{"compound": "monoclinic HfO2", "space_group": "P2_1/c, #14", "system": "W substitutional on Hf complexed with a H interstitial defect (W_Hf–H_i), charge +1, spin 1, about C1 symmetry, nucleus: Hf with 7 O at 2.04 to 2.25 Å, 3.36 Å from the atom with the most spin, the higher in isotropic coupling's size of 2 such", "method": "DFT-HSE06", "site spin magnetisation (Voronoi-cell integration) [electrons]": 0.005, "PAW-sphere s spin population of the atom [electrons]": 0.001, "integrated d spin density inside the atomic PAW sphere [electrons]": 0.004}
{"compound": "4H-SiC", "space_group": "P6_3mc, #186", "system": "Sc substitutional on Si complexed with a C interstitial (Sc_Si–C_i), 4H polytype, charge 0, spin 1/2, on the quasi-cubic site of Si, about Cs symmetry, nucleus: Si with 4 C at 1.83 to 1.95 Å, 4.6 Å from the atom with the most spin", "method": "DD-PBE0 on HSE06 geometries", "site spin magnetisation (Voronoi-cell integration) [electrons]": 0.011}